Simulation summary

Within TASK, interstitial O near the interface of amorphous Hf0.5Zr0.5O2 on amorphous SiO2 (5.8 Å into the amorphous Hf0.5Zr0.5O2 from interface 2, bonded to 2 O at charge +2, bonded to 1 Hf + 2 Zr at charge -2) (remark: one site in one model; a metastable level in HSE06; the glass itself may hold the carrier; its depth differs with its charge; the same calculation in HSE06 missed its lab check) is found to have a (+2/+1) charge transition level above the a-Hf₀.₅Zr₀.₅O₂ VBM of 0.32 eV and a (+1/0) charge transition level above the a-Hf₀.₅Zr₀.₅O₂ VBM of 0.81 eV.